orthorhombic Y₂CoRh₃B₄C₂ (space group C222)
functional: OFR2
remark: doubtful: it includes the strain energy of another functional's geometry
formation energy referenced to the I4/mmm phases of YRh₂B₂C and YCo₂B₂C: 7.879 meV/atom